Calculated properties

Compound & Symmetry & System & Functional & Remark & Result \\
\hline
L12 Ni3Ge & - & - & PBEsol & - & density of electronic states g(E) within roughly 0.4 eV on either side of the Fermi level 0.683 states/eV per atom \\
LiH2N & C2/c & sheet, 3 layers & optB88-vdW & - & calculated minimum direct band gap 2.755 eV \\
Sn5S6Se4 & Cm & indium substituting for tin (next to 6 S), 1 in 10 & HSE06+D3(BJ) & - & ΔE_sub 0.8 eV \\
BaCo2Ge2 & I4/mmm & zinc substituting for cobalt, 25% Zn & SCAN+rVV10 & - & density of electronic states g(E) within roughly 0.4 eV on either side of the Fermi level 0.535 states/eV per atom; degree of spin polarisation around EF 5.10 %; net spin magnetic moment per cell 2.817 μB; largest single-site spin moment (m_max) 1.526 μB \\
Sc19NbGe12 & P312 & - & r2SCAN & doubtful: the average over energy may be far from the value at the Fermi level itself, and can even change the other way & density of electronic states g(E) within roughly 0.4 eV on either side of the Fermi level 0.616 states/eV per atom \\
ScRhAu2 & P4/mmm & tungsten substituting for scandium, 1 in 8 & HSE06 & - & ΔE_sub 5.6 eV \\
YBiC3N6 & R3c & - & BEEF-vdW & doubtful: it includes the strain energy of another functional's geometry & alloy formation enthalpy from the R-3c parent compounds Y2C3N6 and Bi2C3N6 -7.697 meV atom⁻¹ \\
Sc3HfC2Sb2 & P3m1 & Zr substituting for Sc (site 2 of 3), 1 in 12 & r2SCAN & - & cell length a 3.420 Å; length of lattice vector c 14.05 Å; average nearest-neighbor distance at the 3-coordinate dopant site 2.283 Å; ΔV/V (per-atom volumes) -0.091 % \\